DFT results

a-InGaZnO₄ with interstitial H, structure 5, 168 atoms per cell
functional: DD-PBE0 + transition-state theory with r²SCAN prefactors
remark: a learned potential made the glass; the activation energy is too high, to judge by measurements
log10 of the defect's diffusivity in cm²/s (charge +1, at 100 °C): -17.8
log10 of the defect's diffusivity in cm²/s (charge +1, at 200 °C): -14.5
log10 of the defect's diffusivity in cm²/s (charge +1, at 300 °C): -12.3
log10 of the defect's diffusivity in cm²/s (charge +1, at 400 °C): -10.7

H_i in a-In-Ga-Zn-O (In:Ga:Zn = 10:1:1), structure 4, 177 atoms per cell
functional: r²SCAN + transition-state theory
remark: a learned potential made the glass; the activation energy is too high, to judge by measurements
log10 of the defect's diffusivity in cm²/s (charge +1, at 100 °C): -20.2
log10 of the defect's diffusivity in cm²/s (charge +1, at 200 °C): -16.4
log10 of the defect's diffusivity in cm²/s (charge +1, at 300 °C): -13.9
log10 of the defect's diffusivity in cm²/s (charge +1, at 400 °C): -12.1

a-Ga-Zn-O (Ga:Zn = 2:1) containing an H_i defect, structure 1, 168 atoms per cell
functional: DD-PBE0 + transition-state theory with r²SCAN prefactors
remark: a learned potential made the glass; the activation energy is too high, to judge by measurements
log10 of the defect's diffusivity in cm²/s (at 100 °C, Fermi level at the conduction band minimum, with trapping at charge -1): -31.0
log10 of the defect's diffusivity in cm²/s (at 200 °C, Fermi level at the conduction band minimum, with trapping at charge -1): -24.5
log10 of the defect's diffusivity in cm²/s (at 300 °C, Fermi level at the conduction band minimum, with trapping at charge -1): -20.2
log10 of the defect's diffusivity in cm²/s (at 400 °C, Fermi level at the conduction band minimum, with trapping at charge -1): -17.2

interstitial H in amorphous In-Ga oxide (In:Ga = 2:1), 180-atom sample no. 5
functional: HSE06 + transition-state theory with r²SCAN prefactors
remark: a learned potential made the glass; the activation energy is too high, to judge by measurements
log10 of the defect's diffusivity in cm²/s (charge +1, at 100 °C): -17.6
log10 of the defect's diffusivity in cm²/s (charge +1, at 200 °C): -14.2
log10 of the defect's diffusivity in cm²/s (charge +1, at 300 °C): -12.0
log10 of the defect's diffusivity in cm²/s (charge +1, at 400 °C): -10.5

a-Ga-Zn-O (Ga:Zn = 1:2) containing an H_i defect, structure 3, 156 atoms per cell
functional: HSE06 (relaxed in HSE06) + transition-state theory with r²SCAN prefactors
remark: a learned potential made the glass; the activation energy is too high, to judge by measurements
log10 of the defect's diffusivity in cm²/s (at 100 °C, Fermi level at the conduction band minimum, with trapping at charge -1): -18.8
log10 of the defect's diffusivity in cm²/s (at 200 °C, Fermi level at the conduction band minimum, with trapping at charge -1): -14.8
log10 of the defect's diffusivity in cm²/s (at 300 °C, Fermi level at the conduction band minimum, with trapping at charge -1): -12.3
log10 of the defect's diffusivity in cm²/s (at 400 °C, Fermi level at the conduction band minimum, with trapping at charge -1): -10.6

an O vacancy in amorphous In-Ga oxide (In:Ga = 1:5), 180-atom sample no. 8
functional: HISS + transition-state theory with r²SCAN prefactors
remark: a learned potential made the glass; not checked against measurements
log10 of the defect's diffusivity in cm²/s (charge +2, at 100 °C): -21.8
log10 of the defect's diffusivity in cm²/s (charge +2, at 200 °C): -17.5
log10 of the defect's diffusivity in cm²/s (charge +2, at 300 °C): -14.6
log10 of the defect's diffusivity in cm²/s (charge +2, at 400 °C): -12.7

interstitial H in amorphous In-Ga-Zn oxide (In:Ga:Zn = 1:3:6), 154-atom sample no. 7
functional: HSE06 (relaxed in HSE06) + transition-state theory with r²SCAN prefactors
remark: a learned potential made the glass; the activation energy is too high, to judge by measurements
log10 of the defect's diffusivity in cm²/s (at 100 °C, Fermi level at the conduction band minimum, with trapping at charge -1): -16.7
log10 of the defect's diffusivity in cm²/s (at 200 °C, Fermi level at the conduction band minimum, with trapping at charge -1): -13.5
log10 of the defect's diffusivity in cm²/s (at 300 °C, Fermi level at the conduction band minimum, with trapping at charge -1): -11.3
log10 of the defect's diffusivity in cm²/s (at 400 °C, Fermi level at the conduction band minimum, with trapping at charge -1): -9.8

H_i in a-In-Ga-Zn-O (In:Ga:Zn = 1:3:2), structure 1, 168 atoms per cell
functional: HSE06 (relaxed in HSE06) + transition-state theory with r²SCAN prefactors
remark: a learned potential made the glass; the activation energy is too high, to judge by measurements
log10 of the defect's diffusivity in cm²/s (at 100 °C, Fermi level at the conduction band minimum, with trapping at charge -1): -19.8
log10 of the defect's diffusivity in cm²/s (at 200 °C, Fermi level at the conduction band minimum, with trapping at charge -1): -15.8
log10 of the defect's diffusivity in cm²/s (at 300 °C, Fermi level at the conduction band minimum, with trapping at charge -1): -13.2
log10 of the defect's diffusivity in cm²/s (at 400 °C, Fermi level at the conduction band minimum, with trapping at charge -1): -11.4

H_i in a-In-Ga-Zn-O (In:Ga:Zn = 1:2:1), structure 7, 171 atoms per cell
functional: DD-PBE0 + transition-state theory with r²SCAN prefactors
remark: a learned potential made the glass; the activation energy is too high, to judge by measurements
log10 of the defect's diffusivity in cm²/s (at 100 °C, Fermi level at the conduction band minimum, with trapping at charge -1): -16.8
log10 of the defect's diffusivity in cm²/s (at 300 °C, Fermi level at the conduction band minimum, with trapping at charge -1): -11.5
log10 of the defect's diffusivity in cm²/s (at 400 °C, Fermi level at the conduction band minimum, with trapping at charge -1): -10.1

oxygen vacancy in amorphous Ga–Zn–O (Ga:Zn = 1:1), structure 6, 162 atoms per cell
functional: r²SCAN + transition-state theory
remark: a learned potential made the glass; not checked against measurements
log10 of the defect's diffusivity in cm²/s (at 100 °C, Fermi level at the conduction band minimum, with trapping at charge 0): -24.0
log10 of the defect's diffusivity in cm²/s (at 200 °C, Fermi level at the conduction band minimum, with trapping at charge 0): -19.4
log10 of the defect's diffusivity in cm²/s (at 300 °C, Fermi level at the conduction band minimum, with trapping at charge 0): -16.4
log10 of the defect's diffusivity in cm²/s (at 400 °C, Fermi level at the conduction band minimum, with trapping at charge 0): -14.4

interstitial H in amorphous In-Ga-Zn oxide (In:Ga:Zn = 2:2:1), mean over samples
functional: HISS + transition-state theory with r²SCAN prefactors
remark: a learned potential made the glass; the activation energy is too high, to judge by measurements
log10 of the defect's diffusivity in cm²/s (charge +1, at 100 °C): -19.9
log10 of the defect's diffusivity in cm²/s (charge +1, at 200 °C): -15.9
log10 of the defect's diffusivity in cm²/s (charge +1, at 300 °C): -13.3
log10 of the defect's diffusivity in cm²/s (charge +1, at 400 °C): -11.5

a-In-Zn-O (In:Zn = 5:1) containing an H_i defect, structure 2, 174 atoms per cell
functional: HISS + transition-state theory with r²SCAN prefactors
remark: a learned potential made the glass; the activation energy is too high, to judge by measurements
log10 of the defect's diffusivity in cm²/s (charge +1, at 100 °C): -17.0
log10 of the defect's diffusivity in cm²/s (charge +1, at 200 °C): -13.7
log10 of the defect's diffusivity in cm²/s (charge +1, at 300 °C): -11.5
log10 of the defect's diffusivity in cm²/s (charge +1, at 400 °C): -10.0

oxygen vacancy in amorphous Ga–Zn–O (Ga:Zn = 1:5), structure 7, 150 atoms per cell
functional: HISS + transition-state theory with r²SCAN prefactors
remark: a learned potential made the glass; not checked against measurements; corrected for the glass's own relaxation
log10 of the defect's diffusivity in cm²/s (charge +2, at 100 °C): -24.4
log10 of the defect's diffusivity in cm²/s (charge +2, at 200 °C): -19.6
log10 of the defect's diffusivity in cm²/s (charge +2, at 300 °C): -16.4
log10 of the defect's diffusivity in cm²/s (charge +2, at 400 °C): -14.2

H_i in a-In-Ga-Zn-O (In:Ga:Zn = 2:1:2), structure 6, 161 atoms per cell
functional: HISS + transition-state theory with r²SCAN prefactors
remark: a learned potential made the glass; the activation energy is too high, to judge by measurements
log10 of the defect's diffusivity in cm²/s (charge +1, at 100 °C): -21.5
log10 of the defect's diffusivity in cm²/s (charge +1, at 200 °C): -17.3
log10 of the defect's diffusivity in cm²/s (charge +1, at 300 °C): -14.6
log10 of the defect's diffusivity in cm²/s (charge +1, at 400 °C): -12.6

oxygen vacancy in amorphous In–Ga–Zn–O (In:Ga:Zn = 4:2:3), structure 6, 168 atoms per cell
functional: r²SCAN + transition-state theory
remark: a learned potential made the glass; not checked against measurements; corrected for the glass's own relaxation
log10 of the defect's diffusivity in cm²/s (at 100 °C, Fermi level at the conduction band minimum, with trapping at charge 0): -19.9
log10 of the defect's diffusivity in cm²/s (at 200 °C, Fermi level at the conduction band minimum, with trapping at charge 0): -16.1
log10 of the defect's diffusivity in cm²/s (at 300 °C, Fermi level at the conduction band minimum, with trapping at charge 0): -13.6
log10 of the defect's diffusivity in cm²/s (at 400 °C, Fermi level at the conduction band minimum, with trapping at charge 0): -11.9

oxygen vacancy in amorphous In₂O₃, structure 7, 180 atoms per cell
functional: r²SCAN + transition-state theory
remark: a learned potential made the glass; not checked against measurements; corrected for the glass's own relaxation
log10 of the defect's diffusivity in cm²/s (charge +2, at 100 °C): -20.6
log10 of the defect's diffusivity in cm²/s (charge +2, at 200 °C): -16.1
log10 of the defect's diffusivity in cm²/s (charge +2, at 300 °C): -13.2
log10 of the defect's diffusivity in cm²/s (charge +2, at 400 °C): -11.1